DFT results

r²SCAN gives hexagonal zinc selenide (at 300 K) a cubic force at classical thermal amplitudes (% of harmonic) of 21, a four-phonon share of heat-carrying phonon scattering in per cent of 17 and a tunnelling contribution as a percentage of thermal conductivity of 0.00.
r²SCAN+rVV10 gives MgTe (space group F-43m) (at 300 K) a cubic force at classical thermal amplitudes (% of harmonic) of 23, a four-phonon share of heat-carrying phonon scattering in per cent of 19 and a tunnelling contribution as a percentage of thermal conductivity of 1.
r²SCAN predicts that monoclinic LaBiO2Se (space group P2_1/m, monoclinic) (at 600 K) has a cubic force at classical thermal amplitudes (% of harmonic) of 23, a four-phonon share of heat-carrying phonon scattering in per cent of 15 and a tunnelling contribution as a percentage of thermal conductivity of 21.
r²SCAN+rVV10 predicts that tetragonal AgCuIn2Se4 (space group I-4, tetragonal) (at 300 K) has a cubic force at classical thermal amplitudes (% of harmonic) of 23, a four-phonon share of heat-carrying phonon scattering in per cent of 35 and a tunnelling contribution as a percentage of thermal conductivity of 7.
r²SCAN predicts that zircon-type scandium arsenate (at 300 K) has a cubic force at classical thermal amplitudes (% of harmonic) of 14, a four-phonon share of heat-carrying phonon scattering in per cent of 7 and a tunnelling contribution as a percentage of thermal conductivity of 5.
r²SCAN gives triclinic MnGa2Se2S2 (space group P1, triclinic) (at 300 K) a cubic force at classical thermal amplitudes (% of harmonic) of 19, a four-phonon share of heat-carrying phonon scattering in per cent of 8 and a tunnelling contribution as a percentage of thermal conductivity of 1.
r²SCAN predicts that monoclinic Sr3Ga2P4 (space group C2/c, monoclinic) (at 600 K) has a cubic force at classical thermal amplitudes (% of harmonic) of 27, a four-phonon share of heat-carrying phonon scattering in per cent of 16 and a tunnelling contribution as a percentage of thermal conductivity of 19.
r²SCAN gives orthorhombic MgNb2S4 (space group Pnnm, orthorhombic) (at 600 K) a cubic force at classical thermal amplitudes (% of harmonic) of 19, a four-phonon share of heat-carrying phonon scattering in per cent of 6 and a tunnelling contribution as a percentage of thermal conductivity of 3.
r²SCAN gives InAsO4 (space group I41/amd) (at 300 K) a cubic force at classical thermal amplitudes (% of harmonic) of 14, a four-phonon share of heat-carrying phonon scattering in per cent of 9 and a tunnelling contribution as a percentage of thermal conductivity of 7.
r²SCAN predicts that chalcopyrite magnesium silicon nitride (space group I-42d, tetragonal) (at 300 K) has a cubic force at classical thermal amplitudes (% of harmonic) of 12, a four-phonon share of heat-carrying phonon scattering in per cent of 2 and a tunnelling contribution as a percentage of thermal conductivity of 1.
r²SCAN+U+rVV10 gives TiBr2 (space group P-3m1) (at 300 K) a cubic force at classical thermal amplitudes (% of harmonic) of 22, a four-phonon share of heat-carrying phonon scattering in per cent of 11 and a tunnelling contribution as a percentage of thermal conductivity of 1.
r²SCAN+rVV10 gives orthorhombic Ca2SnS4 (space group Cmmm, orthorhombic) (at 300 K) a cubic force at classical thermal amplitudes (% of harmonic) of 20, a four-phonon share of heat-carrying phonon scattering in per cent of 6 and a tunnelling contribution as a percentage of thermal conductivity of 3.